First-principles data

Compound & Space group & Theory & Result \\
\hline
Gd₂Pd₂O₇ pyrochlore & - & r2SCAN & avg. Bader vol. (Gd) 13.8 Å3; avg. Bader vol. (Pd) 11.4 Å3; avg. Bader vol. (O) 11.9 Å3 \\
orthorhombic manganese niobium telluride (MnNbTe₅) & Cmcm, No. 63 & r²SCAN+rVV10 & avg. Bader vol. (Mn) 12.3 Å3; avg. Bader vol. (Nb) 14.8 Å3; avg. Bader vol. (Te) 33.6 Å3 \\
monoclinic Ti-Nb compound TiNb₁₀ & C2/m, No. 12 & r2SCAN & avg. Bader vol. (Ti) 12.0 Å3; avg. Bader vol. (Nb) 18.5 Å3 \\
rhombohedral cesium gold telluride (Cs₃AuTe₂) & R3̄c, No. 167 & r²SCAN+rVV10 & avg. Bader vol. (Cs) 43.7 Å3; avg. Bader vol. (Au) 41.4 Å3; avg. Bader vol. (Te) 56.2 Å3 \\
SrZn2Cl6 & C2/c & r²SCAN+rVV10 & avg. Bader vol. (Sr) 18.8 Å3; avg. Bader vol. (Zn) 12.6 Å3; avg. Bader vol. (Cl) 31.0 Å3 \\
KCm2NbO6 & C2/m & r2SCAN & avg. Bader vol. (K) 17.5 Å3; ⟨V_Bader⟩(Cm) 17.3 Å3; avg. Bader vol. (Nb) 10.4 Å3; avg. Bader vol. (O) 14.5 Å3 \\
rhombohedral Ca-Pt-Ag compound Ca₄Pt₃Ag & R3̄m, No. 166 & r2SCAN & avg. Bader vol. (Ca) 13.0 Å3; avg. Bader vol. (Pt) 31.6 Å3; avg. Bader vol. (Ag) 26.6 Å3 \\
monoclinic iron oxide (Fe₁₅O₁₆) & C2/m, No. 12 & r²SCAN+U & avg. Bader vol. (Fe) 9.2 Å3; avg. Bader vol. (O) 11.9 Å3 \\